First-principles data

r²SCAN run on monoclinic Zn₄MgCa₂ON₄ [P2₁/m, no. 11] finished: ρ = 5.09 g cm⁻³, energy relative to competing phases = 60 meV/atom, crystal binding energy relative to isolated atoms = 3.70 eV per atom
r²SCAN+rVV10 run on MoAsSe2 [P3] finished: ρ = 5.95 g cm⁻³, energy relative to competing phases = 35 meV/atom, crystal binding energy relative to isolated atoms = 4.15 eV per atom
r²SCAN+rVV10 run on orthorhombic Tc₂YSi [Cmcm, no. 63] finished: ρ = 7.12 g cm⁻³, energy relative to competing phases = -46 meV/atom, crystal binding energy relative to isolated atoms = 6.22 eV per atom, density of states at the Fermi energy = 0.50 per eV per atom
r²SCAN+rVV10 run on tetragonal Be₄HgTe₅ [I4̄m2, no. 119] finished: ρ = 5.87 g cm⁻³, energy relative to competing phases = 33 meV/atom, crystal binding energy relative to isolated atoms = 3.23 eV per atom
r²SCAN run on vaterite calcium carbonate (C2 model) finished: ρ = 2.67 g cm⁻³, energy relative to competing phases = 5 meV/atom, crystal binding energy relative to isolated atoms = 6.07 eV per atom; vs experimental value: CaCO3 (R-3c): density 2.7 g/cm³ (298 K), cohesive energy 2849.3 kJ/mol (298 K, standard enthalpy of atomisation)
r²SCAN run on monoclinic yttrium dititanate (Y₂Ti₂O₇) [P2₁, no. 4] finished: ρ = 4.98 g cm⁻³, energy relative to competing phases = -19 meV/atom, crystal binding energy relative to isolated atoms = 7.06 eV per atom; vs experimental value: Y2Ti2O7 (Fd-3m): density 5030 kg/m³
r²SCAN run on orthorhombic OsHoB₂ [Pnma, no. 62] finished: ρ = 12.74 g cm⁻³, energy relative to competing phases = -4 meV/atom, density of states at the Fermi energy = 0.36 per eV per atom
r²SCAN run on orthorhombic NiCo₂ [Cmcm, no. 63] finished: ρ = 9.24 g cm⁻³, energy relative to competing phases = 15 meV/atom, crystal binding energy relative to isolated atoms = 4.68 eV per atom, density of states at the Fermi energy = 0.68 per eV per atom